First-principles data

(112̄0) wurtzite InSb surface in P6₃mc, no. 186, thickness t = 4.7 Å | DFT-PBE | surface energy γ 0.27 J m-2
Sr₂FeO₄, (001)-oriented film, roughly 12 angstroms thick, using the ordered phase's crystallographic axes, outermost strontium atoms replaced by lead | DFT-PBE (remark: doubtful) | density of states within about 0.2 eV of the Fermi energy 0.212 states/eV per atom | spin polarisation near the Fermi level -45.12 %
β-brass (CuZn), (110) facet, thickness t = 8.2 Å | DFT-PBEsol | surface energy γ 1.36 J m-2
(100) YTiGe surface in P4/nmm, no. 129, thickness t = 4.0 Å | revPBE | work function 2.35 eV
(110) Hf₃AlN surface in Cmcm, no. 63, thickness t = 9.5 Å | DFT-PBEsol | density of states within about 0.2 eV of the Fermi energy 0.845 states/eV per atom
(112̄0) BaHfN₂ surface in R3m, no. 160, thickness t = 3.6 Å | DFT-PBEsol | conduction band minimum below the vacuum level 2.23 eV
BaSrPI in R3m, no. 160, neutral Va_Ba defect, simulation box of 28 atoms | DFT-PBEsol | total magnetization of the cell 2 μ_B | maximum local spin moment 0.168 μ_B
LaPd2Sb2 in P4/nmm | DFT-PBEsol | density of states within about 0.4 eV of the Fermi energy 0.394 states/eV per atom
(112̄0) InGaPSb surface in R3m, no. 160, thickness t = 8.5 Å | PET-OMat-S (machine-learned potential) | surface energy γ 0.47 J m-2
Nb₂InC MAX phase, N_C defect, 1 out of 8 | PET-OMat-S (machine-learned potential) | substitution energy -0.66 eV
GaAl2SbAs2 in F222 | DFT-r2SCAN | harmonic average of the effective mass of holes over crystal directions 0.178 m_e
rock-salt RbBr | DFT-HSE06 | computed largest gap near E_F 5.562 eV | computed gap between the highest occupied and lowest unoccupied levels 5.562 eV; vs experiment: band gap = 7.2 eV (rock salt, mostly low-temperature values)